DFT results

[Ga(CH₃N₅)(OH)₂(H₂O)₃]⁺ dissolved in water, octahedral, singlet, ligand bound by 1 ring N, protonated at ring N; ligand, in any protonation state: 5-aminotetrazolate / ωB97M-V/SMD//B3LYP-D4 with no outer waters / Ga charge in Knizia's intrinsic atomic orbital scheme: 1.28 e / intrinsic atomic orbital charge on the 5-aminotetrazolate ligand: 0.25 e / average net charge per OH⁻ ligand from IAO population analysis: -0.55 e / mean IAO partial charge on the H₂O ligands: 0.19 e / partial charge on the most positive H atom from intrinsic atomic orbital analysis: 0.439 e
aqueous [Ga(C3H4N2)(H2O)5]³⁺, octahedral, singlet, ligand bound by 1 ring N, protonated at ring N; ligand, in any protonation state: pyrazole / ωB97M-V/SMD//B3LYP-D4 with no outer waters / Ga charge in Knizia's intrinsic atomic orbital scheme: 1.39 e / intrinsic atomic orbital charge on the pyrazole ligand: 0.35 e / mean IAO partial charge on the H₂O ligands: 0.25 e / partial charge on the most positive H atom from intrinsic atomic orbital analysis: 0.459 e
[Ga(H₂P₂O₇)(H₂O)₄]⁺ dissolved in water, octahedral, singlet, ligand bound by 2 phosphoryl O, protonated at phosphoryl O ×2; ligand, in any protonation state: pyrophosphate / ωB97M-V/SMD//B3LYP-D4 with no outer waters / Ga charge in Knizia's intrinsic atomic orbital scheme: 1.35 e / H₂P₂O₇ ligand group charge from intrinsic atomic orbital analysis: -1.26 e / mean IAO partial charge on the H₂O ligands: 0.23 e / partial charge on the most positive H atom from intrinsic atomic orbital analysis: 0.454 e
[GaF₅]2− in water, trigonal bipyramid, spin singlet / ωB97M-V/SMD//B3LYP-D4 with no outer waters / Ga charge in Knizia's intrinsic atomic orbital scheme: 1.45 e / mean partial charge per fluorine ligand in the intrinsic atomic orbital basis: -0.69 e